Calculated properties

DFT-r2SCAN run on cubic MgPt3 (No. 221), neutral Mg vacancy finished: net magnetic moment of the vacancy supercell relative to the pristine supercell = 0.00 Bohr magnetons